orthorhombic barium zinc oxysulfide (BaZnOS) in Cmcm, No. 63 was studied in r2SCAN shifted to the HSE06 gap, where its E_onset (direct absorption, α = 1/μm) equals 4.04 eV, its computed optical absorption onset relative to E_g equals 0.63 eV, its E_onset (direct absorption, α = 10/μm) equals 4.63 eV, its linear absorption coefficient (direct transitions, 589 nm) equals 0.00 per μm and its limiting efficiency of a 0.5-micrometre-thick solar cell based on the direct absorption spectrum equals 0.2 %.
rhombohedral CaSeO₃·6H₂O in R3, No. 146 was studied in HSE06, where its computed bandgap energy equals 6.72 eV.
UNi4P2 in P42/mnm was studied in r²SCAN, where its N(E_F) equals 0.73 per eV per atom.
cubic SrCaAuSn in F4̄3m, No. 216 was studied in r²SCAN, where its ω_p equals 4.55 eV, its rms electron group velocity at E_F equals 6.53 ×10⁵ m/s and its product of electrical resistivity ρ and carrier mean free path λ equals 16.8 ×10⁻¹⁶ Ω m².
Sm3Rh2 in R-3 was studied in r²SCAN, where its Re ε_r at 633 nm wavelength equals 4.1 and its imaginary permittivity ε″ at 633 nm equals 27.
orthorhombic Ca₃IrCu₂ in Pnma, No. 62 was studied in r²SCAN, where its Ir 5d electron count per atom (filled states) equals 8.7, its mean energy of the filled iridium 5d states measured from the Fermi level equals -2.28 eV, its Cu 3d electron count per atom (filled states) equals 9.8 and its mean energy of the filled copper 3d states measured from the Fermi level equals -2.90 eV.
Within r²SCAN, cubic Sc₃SnB in Pm3̄m, No. 221 is found to have an ε_2 at 3 eV excluding the intraband (Drude) term of 15 and an ε_2 at 5 eV excluding the intraband (Drude) term of 9.5.
rhombohedral K₂RhTe₃O₁₂ in R3̄m, No. 166 was studied in HSE06, where its largest magnitude of the magnetisation integrated over one Rh-centred atomic sphere equals 0.57 Bohr magnetons.
Within r²SCAN, 119Sn Mössbauer spectroscopy of orthorhombic Ba₃Ga₂Sn₂ in Immm, No. 71 is found to have an isomeric shift of Sn referred to CaSnO₃ or SnO₂ of 1.93 mm/s, a ΔE_Q(Sn) of 1.02 mm/s, an electric field gradient V_zz at Sn of -11.0 ×10²¹ V/m² and a tin electric field gradient (EFG) asymmetry parameter of 0.86.
Within r2SCAN+rVV10, tetragonal beryllium phosphinate (Be(H₂PO₂)₂) in P4₁2₁2, No. 92 is found to have an n-type DOS effective mass of 3.8 m₀, an effective density of states in the conduction band at room temperature of 1.8e+20 cm^-3, an energy separation to the next conduction band of 0.00 eV, a hole effective mass of 3.6 m₀, a valence band DOS mass of 5.8 m₀ and a 300 K effective density of valence-band states N_V of 3.5e+20 cm^-3.
Sc2Rh3Al in Cmmm was studied in r²SCAN, where its formation energy per atom equals -1.10 eV/atom.
hexagonal GdZnAl in P6₃/mmc, No. 194 was studied in r²SCAN, where its absolute value of eQV_zz/h at the zinc nucleus equals 17.8 MHz, its highest NQR transition frequency for Zn equals 5.35 MHz, its electric field gradient V_zz at Al equals 2.63 ×10²¹ V/m², its aluminum electric field gradient (EFG) asymmetry parameter equals 0.00, its absolute value of eQV_zz/h at the aluminum nucleus equals 9.31 MHz and its highest NQR transition frequency for Al equals 2.79 MHz.
monoclinic YPd₈Au₂ in C2/m, No. 12 was studied in r²SCAN, where its mean atomic volume equals 16.2 Å³ per atom.
tetragonal GaSb₂O₆ in P4₂/mnm, No. 136 was studied in r²SCAN, where its computed SOC-corrected band gap equals 0.00 eV.
Within r2SCAN shifted to the HSE06 gap, hexagonal Ho₃CuSiSe₇ in P6₃, No. 173 (remark: 4f levels left out) is found to have a computed optical absorption onset relative to E_g of 0.37 eV, an E_onset (direct absorption, α = 10/μm) of 3.33 eV, a linear absorption coefficient (direct transitions, 589 nm) of 0.00 per μm and a limiting efficiency of a 0.5-micrometre-thick solar cell based on the direct absorption spectrum of 5.7 %.
Within r2SCAN+rVV10, monoclinic Ba₂Sr₃Sb₄ in P2₁/c, No. 14 is found to have an average QTAIM charge of Ba of 1.27 e, an average QTAIM charge of Sr of 1.37 e and an average QTAIM charge of Sb of -1.66 e.
tetragonal ScHfZr₄Ge₄ in P4/m, No. 83 was studied in r²SCAN, where its C11 equals 247 GPa, its C12 equals 57.6 GPa, its C13 equals 80.4 GPa, its C33 equals 204 GPa, its C44 equals 101 GPa and its C66 equals 71.5 GPa.
tetragonal Ta₃Ru₄Ga in P4/mmm, No. 123 was studied in r²SCAN, where its ε_2 at 3 eV excluding the intraband (Drude) term equals 28 and its ε_2 at 5 eV excluding the intraband (Drude) term equals 15.
Within r²SCAN, monoclinic Rh₃Pd₂Pt₃ in C2/m, No. 12 is found to have an ω_p of 5.71 eV, an rms electron group velocity at E_F of 3.57 ×10⁵ m/s, a product of electrical resistivity ρ and carrier mean free path λ of 6.24 ×10⁻¹⁶ Ω m², an ω_p,min of 5.34 eV, a maximum plasma frequency of 6.07 eV and a ρ × λ (best axis) of 5.73 ×10⁻¹⁶ Ω m².
tetragonal Zr₄RuIr₃ in I4/mmm, No. 139 was studied in r²SCAN, where its average Bader volume of Zr equals 12.7 Å^3, its average Bader volume of Ru equals 20.2 Å^3 and its average Bader volume of Ir equals 23.8 Å^3.
193Ir Mössbauer spectroscopy of hexagonal YIr₆Si₄ in P6̄m2, No. 187 was studied in r²SCAN, where its average Mössbauer isomer shift (IS) referenced to iridium metal equals -0.51 mm/s.
tetragonal Y₂CoGaC in P4/mmm, No. 123 was studied in r²SCAN, where its electric field gradient V_zz at Ga equals 0.57 ×10²¹ V/m², its gallium electric field gradient (EFG) asymmetry parameter equals 0.00, its absolute value of eQV_zz/h at the gallium nucleus equals 2.35 MHz, its highest NQR transition frequency for Ga equals 1.18 MHz, its electric field gradient V_zz at C equals -2.38 ×10²¹ V/m² and its carbon electric field gradient (EFG) asymmetry parameter equals 0.00.
Within r²SCAN, Ni7Si in Fm-3m is found to have a G-modulus of 105 GPa, a Young's modulus of 272 GPa, a negative ratio of transverse to axial strain of 0.30, a volumetric mass density of 8.68 g/cm³, a bulk modulus B of 224 GPa and an elastic anisotropy index Aᵁ of 0.67.
Within r²SCAN, tetragonal LaAu₂GeSi in I4mm, No. 107 is found to have a formation energy per atom of -0.68 eV/atom.
Within r²SCAN, tetragonal BaNiSi₃ in I4mm, No. 107 is found to have a nearest-neighbour Ni–Si distance of 2.36 Å, a minimum Si–Si interatomic distance of 2.59 Å and a nearest-neighbour Ba–Si distance of 3.21 Å.
tetragonal Y₅Bi₄Sb in I4/m, No. 87 was studied in r2SCAN+rVV10, where its nearest-neighbour Y–Sb distance equals 3.10 Å and its nearest-neighbour Y–Bi distance equals 3.13 Å.
Nb12IrIn3 in Pmmm was studied in r²SCAN, where its average Bader volume of Nb equals 17.2 Å^3, its average Bader volume of Ir equals 23.7 Å^3 and its average Bader volume of In equals 20.7 Å^3.
double perovskite Ca₂FeSbO₆ was studied in r2SCAN+U, where its separation of the two highest valence bands in the VBM spin channel equals 0.13 eV.
Ba2TiOF6 in Cc was studied in GW (G₀W₀@r2SCAN), where its computed bandgap energy equals 7.16 eV.
cubic K₂IrH₆ in Fm3̄m, No. 225 was studied in r²SCAN, where its formation energy per atom equals -0.23 eV/atom.
Within r2SCAN+U, tetragonal Ba₂ScMoO₆ in I4/mmm, No. 139 is found to have a G-modulus of 89.5 GPa, a Young's modulus of 226 GPa, a negative ratio of transverse to axial strain of 0.26, a volumetric mass density of 6.17 g/cm³, a bulk modulus B of 158 GPa and an elastic anisotropy index Aᵁ of 0.11.
Within r²SCAN, hexagonal Hf₃SnN₂ in P6₃/mmc, No. 194 is found to have an electric field gradient V_zz at Sn of -25.4 ×10²¹ V/m², a tin electric field gradient (EFG) asymmetry parameter of 0.00, an electric field gradient V_zz at N of -0.39 ×10²¹ V/m², a nitrogen electric field gradient (EFG) asymmetry parameter of 0.00, an absolute value of eQV_zz/h at the nitrogen nucleus of 0.191 MHz and a highest NQR transition frequency for N of 0.144 MHz.